DFT results

Within r2SCAN+rVV10, Rb2CuCrS4 in Fddd, orthorhombic is found to have a formation energy of -1.0 eV atom⁻¹.
Within r2SCAN, Rh4Zn in I4/m, tetragonal is found to have an unscreened free-carrier plasma energy ħω_p of 3.39 eV, a minimum Drude plasma frequency over polarization directions of 3.32 eV, a lowest volume plasmon energy Ep of 22.61 eV, a −Re(ε)/Im(ε) at a wavelength of 633 nm of 0.70, a solar energy absorption of an opaque layer of 24 % and a visible transmittance T_vis at a film thickness of 10 nm of 11 %.
BaSrLaBiO6 in Pc, monoclinic was studied in r2SCAN, where its electric field gradient Vzz at Bi equals -7.09 ×10²¹ V/m², its asymmetry parameter of the electric field gradient at Bi equals 0.61, its Bi NQCC (absolute value) equals 72.4 MHz and its frequency of the uppermost Bi NQR line equals 11.7 MHz.
K3Sb2(NO3)2F7 in C2/m, monoclinic was studied in r2SCAN shifted to the HSE06 gap, where its photon energy hν at the 1 per micron onset of direct absorption equals 4.98 eV, its calculated optical absorption onset relative to Eg equals 0.02 eV, its photon energy hν at the 10 per micron onset of direct absorption equals 5.26 eV, its direct absorption coefficient at 589 nm equals 0.00 per μm and its maximum theoretical PV efficiency for a 0.5-micrometer-thick absorber (direct absorption only) equals 0.0 %.
C8H20I4N2Pb in P2_1/c, monoclinic was studied in r2SCAN+rVV10, where its band gap pressure coefficient equals -52.6 meV/GPa, its calculated dE_g/d ln V equals 0.58 eV, its calculated V(∂Eg^dir/∂V) equals 0.57 eV and its bulk modulus of elasticity equals 11.0 GPa.
Within r2SCAN, Ba3NdRu2O9 in P6_3/m, hexagonal is found to have an electron occupation of the 5p subshell per barium atom of 5.9, an occupied Ba 5p band centre relative to the VBM of -12.21 eV, an electron occupation of the 5d subshell per neodymium atom of 1.4, an occupied Nd 5d band centre relative to the VBM of -3.71 eV, an electron occupation of the 4d subshell per ruthenium atom of 5.7 and an occupied Ru 4d band centre relative to the VBM of -4.30 eV.
Within r2SCAN, Cu2Mg7O9 in P-1, triclinic is found to have a separation of the two highest valence bands in the VBM spin channel of 0.50 eV.
Na4Y3ScO8 in R-3m, rhombohedral was studied in r2SCAN, where its atomic volume equals 13 Å^3/atom.
Zr3Ru2In in P4/mmm, tetragonal was studied in r2SCAN, where its mean Bader atomic volume of zirconium equals 14.7 Å3, its mean Bader atomic volume of ruthenium equals 21.8 Å3 and its mean Bader atomic volume of indium equals 26.2 Å3.
BaNi2F6 in P-31m, trigonal was studied in r2SCAN+U, where its ratio of bulk to shear moduli (K/G) equals 3.02, its longitudinal speed of sound equals 4.82 km s⁻¹, its transverse elastic wave velocity vt equals 2.31 km s⁻¹, its vm equals 2.59 km s⁻¹, its θD equals 312 K and its minimum lattice thermal conductivity κ_min equals 0.86 W/(m K).
YScNi2Al in Imm2, orthorhombic was studied in r2SCAN, where its nearest-neighbour Ni–Ni distance equals 2.44 Å, its NN Ni–Al separation equals 2.49 Å, its NN Sc–Ni separation equals 2.76 Å and its NN Y–Ni separation equals 2.77 Å.
Within r2SCAN, Y2Pt2Ga in Immm is found to have an unscreened free-carrier plasma energy ħω_p of 4.37 eV, a minimum Drude plasma frequency over polarization directions of 2.52 eV, a lowest volume plasmon energy Ep of 12.80 eV, a −Re(ε)/Im(ε) at a wavelength of 633 nm of 0.21, a solar energy absorption of an opaque layer of 42 % and a visible transmittance T_vis at a film thickness of 10 nm of 35 %.